Computed values

We ran r2SCAN on Fe4Mn (No. 2) and found that its density of states N(E) averaged over approximately EF ± 0.4 eV is 0.699 states/eV per atom, its degree of spin polarisation around EF is 23.77 % and its maximum local spin moment is 2.470 μB.